Computed values

Task: estimate the DFT-r2SCAN result for Rb2NaAsF6 in Fm-3m.
Answer: shear elastic modulus 24 GPa and modulus of elasticity in tension 62 GPa

Task: estimate the DFT-r2SCAN result for MnGaSi in I4/mmm.
Answer: shear elastic modulus 89 GPa and modulus of elasticity in tension 223 GPa

Task: estimate the DFT-r2SCAN result for Ni5Pt2 in P4/mmm.
Answer: computed bandgap 0.00 eV

Task: estimate the r2SCAN+U result for GaMoO4 in I4_1md.
Answer: compression modulus 221 GPa